- trigonal Ti2Si3C5 (P3m1, trigonal), cell parameters taken from W2Si3C5: PBEsol min. optical phonon freq. at Γ (imag. as negative) 38.51 cm⁻¹
- tetragonal Zr2PdSi2 (P4/mbm, tetragonal): PBEsol min. optical phonon freq. at Γ (imag. as negative) 109.8 cm⁻¹, phonon contribution to the basal-plane electrical resistivity at 300 K 56.49 micro-ohm cm, ρc (phonon-limited, 300 K) 76.19 micro-ohm cm, electron-phonon coupling constant λ 0.398, electronic MFP λe (T = 300 K) 5.141 nm
- CaPdPtGe2 (I-4m2): PET-OMAD-S (machine-learned potential) min. optical phonon freq. at Γ (imag. as negative) 64.34 cm⁻¹
- trigonal Ni2AuSn2 (P3m1, trigonal), external pressure of 3 GPa: MACE-MPA-0 (machine-learned potential) min. optical phonon freq. at Γ (imag. as negative) 75.52 cm⁻¹
- Cs3RbAg2Bi2 (Pm): PET-OMat-S+D3(BJ) (machine-learned potential) min. optical phonon freq. at Γ (imag. as negative) 30.46 cm⁻¹
- hexagonal cadmium sulfide, -2.25% uniaxial deformation along [1-100], cell otherwise fixed: PBEsol min. optical phonon freq. at Γ (imag. as negative) 38.45 cm⁻¹
- monoclinic CsHF (C2/m, monoclinic), external pressure of 1.5 GPa: r2SCAN min. optical phonon freq. at Γ (imag. as negative) 34.02 cm⁻¹, average high-frequency dielectric constant 2.239, orientationally averaged refractive index in the long-wavelength limit 1.496
- tetragonal Sr2NiO2F2 (I4/mmm, tetragonal): WC min. optical phonon freq. at Γ (imag. as negative) 126.7 cm⁻¹
- InAl3PSb3 (Pmm2): r2SCAN min. optical phonon freq. at Γ (imag. as negative) 44.65 cm⁻¹
- AuPt (P-6m2): HSE12s min. optical phonon freq. at Γ (imag. as negative) 100.3 cm⁻¹
- tetragonal MoV4 (I4/m, tetragonal), cell parameters taken from MoFe4: r2SCAN min. optical phonon freq. at Γ (imag. as negative) 225.5 cm⁻¹
- TaWSe2Te2 (P3m1), +0.5% biaxial strain in the (0001) plane: r2SCAN+rVV10 min. optical phonon freq. at Γ (imag. as negative) 19.06 cm⁻¹
- rhombohedral Sb4Se3 (R-3m, rhombohedral), uniaxial [1-100] strain of +1%: rVV10 min. optical phonon freq. at Γ (imag. as negative) 28.11 cm⁻¹
- Rb2Ga2SiGe (P-6m2): LDA min. optical phonon freq. at Γ (imag. as negative) 43.77 cm⁻¹
- orthorhombic V2Pd (Fmmm, orthorhombic): PET-OMat-S (machine-learned potential) min. optical phonon freq. at Γ (imag. as negative) 57.39 cm⁻¹
- rhombohedral Ti2Fe3P2 (R3m, rhombohedral), cell parameters taken from Ti2Ru3P2: r2SCAN min. optical phonon freq. at Γ (imag. as negative) 146.8 cm⁻¹
- monoclinic ordered CdBr1.5Cl1.5 (C2, monoclinic), external pressure of 0.5 GPa: PBEsol min. optical phonon freq. at Γ (imag. as negative) 33.52 cm⁻¹, average high-frequency dielectric constant 3.775, orientationally averaged refractive index in the long-wavelength limit 1.943
- LiZnPO4 (I-4), -0.5% uniaxial strain along [100]: PBEsol min. optical phonon freq. at Γ (imag. as negative) 165.6 cm⁻¹, average high-frequency dielectric constant 2.751, orientationally averaged refractive index in the long-wavelength limit 1.659
- BaHfBi2 (R-3m): PBEsol min. optical phonon freq. at Γ (imag. as negative) 73.61 cm⁻¹
- β-CuCNS (P63mc, hexagonal), [0001], [1-100] shear strain component = +3.6%: PBEsol min. optical phonon freq. at Γ (imag. as negative) 29.68 cm⁻¹, average high-frequency dielectric constant 5.041, orientationally averaged refractive index in the long-wavelength limit 2.245
- trigonal Pt3S2Se4 (P3m1, trigonal): rVV10 min. optical phonon freq. at Γ (imag. as negative) 28.75 cm⁻¹
- tetragonal Pt5Au (P4/mmm, tetragonal), biaxial ε∥ = +1.2%, (001) plane: HSE06 min. optical phonon freq. at Γ (imag. as negative) 36.71 cm⁻¹
- monoclinic CsVI6 (C2/m, monoclinic): r2SCAN (remark: doubtful: it relaxed to a cell whose proportions differ from the given one's by over 8%) min. optical phonon freq. at Γ (imag. as negative) 23.43 cm⁻¹
- orthorhombic Al3PAsSb (C222, orthorhombic): PET-OMat-S (machine-learned potential) min. optical phonon freq. at Γ (imag. as negative) 73.19 cm⁻¹, mean phonon thermal conductivity κph at a temperature of 300 K 21.38 W/m·K, isotopically pure lattice thermal conductivity κ_pure at 300 K, averaged over x, y and z 21.66 W/m·K
- Zn4S3Se (P-4m2): CHGNet 0.3.0 (machine-learned potential) min. optical phonon freq. at Γ (imag. as negative) 41.77 cm⁻¹
- Zr3S2Se4 (P-3m1): r2SCAN+D3(BJ) min. optical phonon freq. at Γ (imag. as negative) 22.51 cm⁻¹
- PbGe2Si5 (P3m1): LDA min. optical phonon freq. at Γ (imag. as negative) 40.68 cm⁻¹
- trigonal ordered HfS1.25Te0.75 (P3m1, trigonal): rVV10 min. optical phonon freq. at Γ (imag. as negative) 12.19 cm⁻¹
- CaMg5P4 (P-3m1): HSE06 min. optical phonon freq. at Γ (imag. as negative) 88.20 cm⁻¹
- Ir2In3 (P-3m1): BEEF-vdW min. optical phonon freq. at Γ (imag. as negative) 79.87 cm⁻¹
- Heusler ScPd2In, cell parameters taken from TiPd2In: PET-OMAD-S (machine-learned potential) min. optical phonon freq. at Γ (imag. as negative) 115.1 cm⁻¹
- tetragonal SrAu2GaSn (I-4m2, tetragonal): PET-MAD-S 1.6 (machine-learned potential) min. optical phonon freq. at Γ (imag. as negative) 39.04 cm⁻¹